When the MoCl(NH$_{2}$) + O channel of gas-phase MoOCl(NH$_{2}$) dissociation is calculated with CCSD(T)//ωB97X-D3(BJ) (remark: not checked against measurements; some of this molecule's thresholds have a large triples correction; a ground state's spin is unsure), the bond dissociation energy D_0 is 6.60 eV. We ran ωB97M-V//ωB97X-D3(BJ) on the gas-phase dedimerization of (TaF$_{5}$)2 to 2 TaF$_{5}$ (remark: not checked against measurements) and found that its bond dissociation energy D_0 is 1.21 eV. When the gas-phase dissociation Pd(allyl)H → PdH + allyl is calculated with PBE0-D3(BJ)//ωB97X-D3(BJ) (remark: not checked against measurements), the bond dissociation energy D_0 is 2.04 eV. We ran B2GP-PLYP-D3(BJ)//ωB97X-D3(BJ) on the gas-phase dissociation SnMe(NMe2)2 → Sn(NMe2)2 + CH3 (remark: not checked against measurements) and found that its bond dissociation energy D_0 is 0.82 eV. When the gas-phase dissociation GaClBr2 → GaBr2 + Cl is calculated with ωB97M-V//ωB97X-D3(BJ) (remark: not checked against measurements), the bond dissociation energy D_0 is 4.03 eV. We ran B2GP-PLYP-D3(BJ)//ωB97X-D3(BJ) on gas-phase IrH₂Cl₂ fragmenting into IrHCl₂ and atomic hydrogen (remark: not checked against measurements) and found that its bond dissociation energy D_0 is 2.72 eV. We ran B2GP-PLYP-D3(BJ)//ωB97X-D3(BJ) on the gas-phase dissociation CpH → C5H5 (SMILES [C]1=CCC=C1) + H (parent molecule: cyclopentadiene) (remark: not checked against measurements) and found that its bond dissociation energy D_0 is 4.92 eV. When the gas-phase dissociation tBu-dad → (CH3)3CNCH + (CH3)3CNCH (parent molecule: 1,4-di-tert-butyl-1,4-diazabutadiene) is calculated with PBE0-D3(BJ)//ωB97X-D3(BJ) (remark: not checked against measurements), the bond dissociation energy D_0 is 3.77 eV.